When SrCaAgP (#216) is calculated with PBEsol, the Hill-averaged shear modulus GH is 27.62 GPa, the E_VRH is 69.61 GPa, the elastic modulus C11 is 102.0 GPa, the elastic modulus C12 is 21.62 GPa, the elastic modulus C44 is 21.39 GPa and the VRH Poisson's ratio is 0.260.

When In2Ga3As4P (#119) is calculated with PBEsol, the Hill-averaged shear modulus GH is 36.20 GPa, the E_VRH is 91.56 GPa, the elastic modulus C11 is 119.5 GPa, the elastic modulus C12 is 25.76 GPa and the elastic modulus C13 is 48.41 GPa.

We ran MACE-MPA-0+D3(BJ) (machine-learned potential) on CuAgTe4O10 (#2) and found that its Hill-averaged shear modulus GH is 17.20 GPa, its E_VRH is 45.11 GPa and its VRH Poisson's ratio is 0.311.

When LaZr3 (#65) is calculated with MACE-MPA-0 (machine-learned potential), the Hill-averaged shear modulus GH is 26.88 GPa, the E_VRH is 71.75 GPa, the VRH Poisson's ratio is 0.335, the aggregate compressional wave velocity VP is 4.015 km/s, the S-wave velocity of the polycrystalline material is 2.002 km/s and the θD from the mean sound velocity is 227.1 K.

When W2Rh3Zn (P4/mmm) is calculated with PET-OMat-S (machine-learned potential), the Hill-averaged shear modulus GH is 116.2 GPa, the E_VRH is 298.5 GPa, the elastic modulus C11 is 436.7 GPa, the elastic modulus C12 is 108.4 GPa, the elastic modulus C13 is 171.8 GPa and the elastic modulus C33 is 309.0 GPa.

We ran MACE-MPA-0 (machine-learned potential) on Ag2InBSe4 (I-4) and found that its Hill-averaged shear modulus GH is 14.12 GPa, its E_VRH is 38.93 GPa, its elastic modulus C11 is 67.53 GPa, its elastic modulus C12 is 47.02 GPa, its elastic modulus C13 is 46.04 GPa and its elastic modulus C33 is 65.64 GPa.

We ran r2SCAN on stannic oxide (#70) and found that its Hill-averaged shear modulus GH is 54.99 GPa, its E_VRH is 148.5 GPa, its highest Γ-point phonon frequency of the simulation cell is 756.4 cm-1, its VRH Poisson's ratio is 0.350, its aggregate compressional wave velocity VP is 6.251 km/s and its S-wave velocity of the polycrystalline material is 3.002 km/s. Experiment gives SnO2 (P42/mnm) a Young's modulus of 236 GPa (298 K) and a Poisson's ratio of 0.291 (polycrystal, 293 K). Experiment gives SnO2 (cassiterite (rutile structure), P42/mnm) a shear modulus of 101.8 GPa (298 K, isotropic average). Experiment gives SnO2 (cassiterite, P42/mnm) a longitudinal speed of sound of 6.95 km/s. Experiment gives SnO2 (rutile, P42/mnm) a transverse speed of sound of 3.84 km/s.

We ran PET-MAD-S 1.6 (machine-learned potential) on Sc6As3Te2Se (C2/m) and found that its Hill-averaged shear modulus GH is 47.57 GPa, its E_VRH is 117.7 GPa, its highest Γ-point phonon frequency of the simulation cell is 256.0 cm-1, its formation energy referenced to the R-3m phases of Sc2AsSe and Sc2AsTe is 9.655 meV per atom, its VRH Poisson's ratio is 0.237 and its aggregate compressional wave velocity VP is 5.160 km/s.

We ran PBE0 on Fr2PIBr4 (I4mm) and found that its Hill-averaged shear modulus GH is 4.53 GPa, its E_VRH is 11.46 GPa, its elastic modulus C11 is 14.00 GPa, its elastic modulus C12 is 4.34 GPa, its elastic modulus C13 is 5.99 GPa and its elastic modulus C33 is 12.76 GPa.

We ran PBEsol on Ag2LaYSe4 (P2/m) and found that its Hill-averaged shear modulus GH is 17.99 GPa, its E_VRH is 49.42 GPa, its VRH Poisson's ratio is 0.374, its aggregate compressional wave velocity VP is 3.671 km/s and its S-wave velocity of the polycrystalline material is 1.649 km/s.

When Sc3Tl2InTe6 (#12) is calculated with PBEsol, the Hill-averaged shear modulus GH is 23.63 GPa, the E_VRH is 58.70 GPa, the highest Γ-point phonon frequency of the simulation cell is 236.9 cm-1, the formation energy referenced to the R-3m phases of ScInTe2 and ScTlTe2 is 1.068 meV per atom, the VRH Poisson's ratio is 0.242 and the aggregate compressional wave velocity VP is 3.237 km/s.

When Ba3PtAu2As3 (#155) is calculated with PET-MAD-S 1.6 (machine-learned potential), the Hill-averaged shear modulus GH is 30.70 GPa, the E_VRH is 77.93 GPa, the highest Γ-point phonon frequency of the simulation cell is 191.3 cm-1, the formation energy referenced to the P-6m2 phases of BaAuAs and BaPtAs is 0.250 meV per atom, the VRH Poisson's ratio is 0.269 and the aggregate compressional wave velocity VP is 3.410 km/s.